Computed values

Q: What does r²SCAN+rVV10 give for the ligand transfer O* + Hhfac → O-H* + hfac*, which hands hfac to a top Cu atom (originally bonded to 1 O) on bare Cu2O(111) (1.24 nm² cell)?
A: The new oxygen–copper bond length in the product is 1.83 Å and the new hydrogen–oxygen bond length in the product is 1.04 Å.